| Formula | Space group | Functional | Result |
|---|---|---|---|
| α-pentatantalum trisilicide | I4/mcm | r2SCAN meta-GGA | Bader volume averaged over Ta sites 15.3 Å3; Bader volume averaged over Si sites 16.5 Å3 |
| V4OF11 | C2 | r2SCAN+U | Bader volume averaged over V sites 7.5 Å3; Bader volume averaged over O sites 14.9 Å3; Bader volume averaged over F sites 14.1 Å3 |
| Ti2P2O12S | Cc | r2SCAN meta-GGA | Bader volume averaged over Ti sites 6.8 Å3; Bader volume averaged over P sites 2.8 Å3; Bader volume averaged over S sites 3.4 Å3; Bader volume averaged over O sites 15.9 Å3 |
| Mg3Rh2Si | Fd-3m | r2SCAN meta-GGA | Bader volume averaged over Mg sites 6.8 Å3; Bader volume averaged over Rh sites 30.7 Å3; Bader volume averaged over Si sites 14.6 Å3 |
| RuAgH2Cl8 | P-1 | r2SCAN+rVV10 | Bader volume averaged over Ag sites 18.5 Å3; Bader volume averaged over Ru sites 12.0 Å3; Bader volume averaged over H sites 3.3 Å3; Bader volume averaged over Cl sites 28.3 Å3 |
| K2Pr4O2Cl9 | P21/m | r2SCAN+rVV10 | Bader volume averaged over K sites 21.3 Å3; Bader volume averaged over Pr sites 19.6 Å3; Bader volume averaged over O sites 12.7 Å3; Bader volume averaged over Cl sites 30.7 Å3 |
| Au3K2RbAs2 | R-3m | r2SCAN+rVV10 | Bader volume averaged over Rb sites 29.3 Å3; Bader volume averaged over K sites 20.8 Å3; Bader volume averaged over Au sites 27.1 Å3; Bader volume averaged over As sites 33.0 Å3 |
| CuPt9Zr2 | P4/mmm | r2SCAN meta-GGA | Bader volume averaged over Zr sites 11.3 Å3; Bader volume averaged over Pt sites 17.2 Å3; Bader volume averaged over Cu sites 10.4 Å3 |
| Ni15Mn4Nb | P4/mmm | r2SCAN meta-GGA | Bader volume averaged over Nb sites 11.9 Å3; Bader volume averaged over Mn sites 10.1 Å3; Bader volume averaged over Ni sites 11.7 Å3 |
| monoclinic cesium tetraiodocadmate | P21/m | r2SCAN+rVV10 | Bader volume averaged over Cs sites 41.5 Å3; Bader volume averaged over Cd sites 22.4 Å3; Bader volume averaged over I sites 56.2 Å3 |
| In2NiTi6 | P-62m | r2SCAN meta-GGA | Bader volume averaged over Ti sites 13.8 Å3; Bader volume averaged over Ni sites 21.3 Å3; Bader volume averaged over In sites 27.7 Å3 |
| ErPdP | Pnma | r2SCAN meta-GGA | Bader volume averaged over Er sites 14.5 Å3; Bader volume averaged over Pd sites 18.2 Å3; Bader volume averaged over P sites 19.5 Å3 |
| Cr4AlAgSe8 | F-43m | r2SCAN meta-GGA | Bader volume averaged over Ag sites 22.2 Å3; Bader volume averaged over Al sites 7.1 Å3; Bader volume averaged over Cr sites 10.9 Å3; Bader volume averaged over Se sites 28.5 Å3 |
| Ga5Fe2Sc4 | P2/m | r2SCAN meta-GGA | Bader volume averaged over Sc sites 11.6 Å3; Bader volume averaged over Fe sites 17.8 Å3; Bader volume averaged over Ga sites 22.2 Å3 |
| Na2PuBr5 | Cmcm | r2SCAN+U | Bader volume averaged over Na sites 10.2 Å3; Bader volume averaged over Pu sites 22.1 Å3; Bader volume averaged over Br sites 43.8 Å3 |
| kuksite (Pb3Zn3TeO14P2) | - | r2SCAN meta-GGA | Bader volume averaged over Pb sites 22.7 Å3; Bader volume averaged over Zn sites 10.2 Å3; Bader volume averaged over P sites 2.9 Å3; Bader volume averaged over Te sites 8.4 Å3; Bader volume averaged over O sites 14.6 Å3 |